First-principles data

With r2SCAN+rVV10//rev-vdW-DF2, we obtain for splitting of chemisorbed HCl into chlorine and hydrogen adatoms on Ir(111) pre-covered by chlorine at 7.8 atoms/nm² (1.03 nm² cell) (remark: the same calculation in rev-vdW-DF2 missed its lab check on clean surfaces' barriers; the search may have missed a lower arrangement of the layer; it binds differently on the clean surface) a change in apparent activation energy relative to the clean surface, both measured from the gas phase of 0.72 eV. Calculations on the reaction Ru(CH2CHCH2)2(cod)* → Ru(CH2CHCH2)2* + cod* on Ru(0001) precovered with 7.5 CO per nm² (1.59 nm² cell, cod: 1,5-cyclooctadiene) with r2SCAN+rVV10//rev-vdW-DF2 (remark: the same calculation in rev-vdW-DF2 missed its lab check on clean surfaces' barriers; only an estimate, as no saddle converged; the clean surface's value is doubtful) yield a change in apparent activation energy relative to the clean surface, both measured from the gas phase of 0.69 eV. With optB88-vdW//rev-vdW-DF2, we obtain for the reaction Mo((CH3)3CN)2Cl2* + O* → Mo(CH3C(CH2)(CH3)N)((CH3)3CN)Cl2* + OH* on Mo(110) precovered with 9.1 O per nm² (1.75 nm² cell) (remark: the same calculation in rev-vdW-DF2 missed its lab check on clean surfaces' barriers; the clean surface's cell may differ in width) a change in apparent activation energy relative to the clean surface, both measured from the gas phase of 2.28 eV. With r2SCAN+rVV10//rev-vdW-DF2, we obtain for the reaction Rh(EtCp)(cod)* → Rh(cod)* + (EtCp)* on Rh(211) precovered with 7.3 CO per nm² (1.78 nm² cell, cod: 1,5-cyclooctadiene) (remark: the same calculation in rev-vdW-DF2 missed its lab check on clean surfaces' barriers; the clean surface was searched harder than the layer; the slab's lower magnetic state isn't used) a change in apparent activation energy relative to the clean surface, both measured from the gas phase of 1.39 eV.